HSE06 + spin-orbit coupling run on InF2 (space group C2/c), n-type carriers finished: maximum power factor divided by relaxation time at 300 K = 3.0 ×10¹⁰ W/(m K² s), maximum power factor divided by relaxation time at 600 K = 8.4 ×10¹⁰ W/(m K² s), maximum power factor divided by relaxation time at 900 K = 15 ×10¹⁰ W/(m K² s)
r2SCAN + spin-orbit coupling run on ZnIr2Se4 (space group Fd-3m), n-type carriers (remark: The undoped crystal's own electrons and holes change the coefficient by 10 μV/K or more up to 10¹⁹ per cm³ at 900 K, and the second set's often at heavier doping and lower temperature too. Those values hang on the gap, and on giving electrons and holes the same relaxation time. r2SCAN usually makes a gap too narrow. HSE06 gives these bands a gap of 1.59 eV) finished: peak relaxation-time-normalized power factor at 300 K with S at least 100 μV K⁻¹ in absolute value = 11 ×10¹⁰ W/(m K² s)
HSE06 + spin-orbit coupling run on Ba3PtAl10O20 (space group C2/m), p-type carriers finished: maximum power factor divided by relaxation time at 300 K = 6.3 ×10¹⁰ W/(m K² s), maximum power factor divided by relaxation time at 600 K = 7.3 ×10¹⁰ W/(m K² s), maximum power factor divided by relaxation time at 900 K = 6.7 ×10¹⁰ W/(m K² s)
r2SCAN + spin-orbit coupling run on GeO (space group Pbcm), electrons finished: maximum power factor divided by relaxation time at 300 K = 13 ×10¹⁰ W/(m K² s), maximum power factor divided by relaxation time at 600 K = 38 ×10¹⁰ W/(m K² s), maximum power factor divided by relaxation time at 900 K = 70 ×10¹⁰ W/(m K² s)
r2SCAN + spin-orbit coupling run on BaAgTeF (space group P4/nmm), p-type carriers finished: peak relaxation-time-normalized power factor at 900 K with S at least 100 μV K⁻¹ in absolute value = 18 ×10¹⁰ W/(m K² s)
HSE06 + spin-orbit coupling run on CuScSb2S5 (space group Cmc2_1), n-type carriers finished: maximum power factor divided by relaxation time at 300 K = 5.0 ×10¹⁰ W/(m K² s), maximum power factor divided by relaxation time at 600 K = 16 ×10¹⁰ W/(m K² s), maximum power factor divided by relaxation time at 900 K = 27 ×10¹⁰ W/(m K² s)
HSE06 + spin-orbit coupling run on HgCdS2 (space group Pna2_1), n-type carriers finished: maximum power factor divided by relaxation time at 300 K = 1.4 ×10¹⁰ W/(m K² s), maximum power factor divided by relaxation time at 600 K = 3.8 ×10¹⁰ W/(m K² s), maximum power factor divided by relaxation time at 900 K = 6.9 ×10¹⁰ W/(m K² s)
r2SCAN + spin-orbit coupling run on Cs3(NH3)4F3 (space group I-43d), n-type carriers finished: maximum power factor divided by relaxation time at 300 K = 2.8 ×10¹⁰ W/(m K² s), maximum power factor divided by relaxation time at 600 K = 7.6 ×10¹⁰ W/(m K² s), maximum power factor divided by relaxation time at 900 K = 14 ×10¹⁰ W/(m K² s)
r2SCAN + spin-orbit coupling run on K3Cu3P2 (space group R-3m), p-type carriers (remark: The undoped crystal's own electrons and holes change the coefficient by 10 μV/K or more up to 10¹⁸ per cm³ at 900 K, and the second set's often at heavier doping and lower temperature too. Those values hang on the gap, and on giving electrons and holes the same relaxation time. r2SCAN usually makes a gap too narrow. HSE06 gives these bands a gap of 2.08 eV) finished: maximum power factor divided by relaxation time at 300 K = 19 ×10¹⁰ W/(m K² s), maximum power factor divided by relaxation time at 600 K = 37 ×10¹⁰ W/(m K² s), maximum power factor divided by relaxation time at 900 K = 41 ×10¹⁰ W/(m K² s)
HSE06 + spin-orbit coupling run on SrCaMgAs2 (space group Cmc21), holes finished: peak relaxation-time-normalized power factor at 600 K with S at least 100 μV K⁻¹ in absolute value = 9.0 ×10¹⁰ W/(m K² s), peak relaxation-time-normalized power factor at 900 K with S at least 100 μV K⁻¹ in absolute value = 19 ×10¹⁰ W/(m K² s)
r2SCAN + spin-orbit coupling run on K2ZrGe2O7 (space group C2/c), n-type carriers finished: maximum power factor divided by relaxation time at 300 K = 5.0 ×10¹⁰ W/(m K² s), maximum power factor divided by relaxation time at 600 K = 11 ×10¹⁰ W/(m K² s), maximum power factor divided by relaxation time at 900 K = 18 ×10¹⁰ W/(m K² s)
r2SCAN + spin-orbit coupling run on Ta3S2 (space group Aem2), p-type carriers (remark: The undoped crystal's own electrons and holes change the coefficient by 10 μV/K or more up to 10²⁰ per cm³ at 300 K, up to 10²⁰ at 600 K and up to 10²¹ at 900 K, and the second set's often at heavier doping and lower temperature too. Those values hang on the overlap, and on giving electrons and holes the same relaxation time. r2SCAN can close a real gap. HSE06 gives these bands no gap) finished: maximum power factor divided by relaxation time at 300 K = 5.1 ×10¹⁰ W/(m K² s), maximum power factor divided by relaxation time at 600 K = 8.8 ×10¹⁰ W/(m K² s), maximum power factor divided by relaxation time at 900 K = 13 ×10¹⁰ W/(m K² s)
HSE06 + spin-orbit coupling run on AgMg2GaTe4 (space group I-42m), n-type carriers finished: maximum power factor divided by relaxation time at 300 K = 5.4 ×10¹⁰ W/(m K² s), maximum power factor divided by relaxation time at 600 K = 16 ×10¹⁰ W/(m K² s), maximum power factor divided by relaxation time at 900 K = 29 ×10¹⁰ W/(m K² s)
r2SCAN + spin-orbit coupling run on BaPtF (space group R-3m), n-type carriers (remark: The undoped crystal's own electrons and holes change the coefficient by 10 μV/K or more up to 10¹⁸ per cm³ at 600 K and up to 10¹⁹ at 900 K, and the second set's often at heavier doping and lower temperature too. Those values hang on the gap, and on giving electrons and holes the same relaxation time. r2SCAN usually makes a gap too narrow. HSE06 gives these bands a gap of 0.75 eV) finished: peak relaxation-time-normalized power factor at 600 K with S at least 100 μV K⁻¹ in absolute value = 6.8 ×10¹⁰ W/(m K² s), peak relaxation-time-normalized power factor at 900 K with S at least 100 μV K⁻¹ in absolute value = 13 ×10¹⁰ W/(m K² s)
r2SCAN + spin-orbit coupling run on fluorite calcium difluoride, n-type carriers finished: maximum power factor divided by relaxation time at 300 K = 3.1 ×10¹⁰ W/(m K² s), maximum power factor divided by relaxation time at 600 K = 8.7 ×10¹⁰ W/(m K² s), maximum power factor divided by relaxation time at 900 K = 16 ×10¹⁰ W/(m K² s)
r2SCAN + spin-orbit coupling run on KCdSb (space group P4/nmm), n-type carriers (remark: The undoped crystal's own electrons and holes change the coefficient by 10 μV/K or more up to 10¹⁹ per cm³ at 300 K, up to 10²⁰ at 600 K and up to 10²⁰ at 900 K, and the second set's often at heavier doping and lower temperature too. Those values hang on the gap, and on giving electrons and holes the same relaxation time. r2SCAN usually makes a gap too narrow. HSE06 gives these bands a gap of 0.14 eV) finished: maximum power factor divided by relaxation time at 300 K = 4.2 ×10¹⁰ W/(m K² s), maximum power factor divided by relaxation time at 600 K = 6.4 ×10¹⁰ W/(m K² s), maximum power factor divided by relaxation time at 900 K = 8.5 ×10¹⁰ W/(m K² s)